InAlNSb (P3m1, no. 156) / r2SCAN / unit-cell parameter a 3.935 Å / unit cell dimension c 12.98 Å